| Formula | Space group | Functional | Calculated E_gap [eV] |
|---|---|---|---|
| SrBiCuS3 | Cmcm, #63 | HSEsol | 2.23 |